First-principles data

KNaTa$_{2}$O$_{6}$ (space group P4/mmm) by SevenNet-0 (machine-learned potential) -> E$_{f}$ -2.69 eV per atom
Ag2CdGeSe3Te (space group Cm) by DFT-HSE06 -> E$_{f}$ -0.36 eV per atom
Mn$_{2}$Fe (space group C2/m) by MACE-MPA-0 (machine-learned potential) -> E$_{f}$ -0.03 eV per atom
Sc$_{3}$CuZn$_{2}$CdSi$_{2}$ (space group Amm2) by SevenNet-l3i5 (machine-learned potential) -> E$_{f}$ -0.54 eV per atom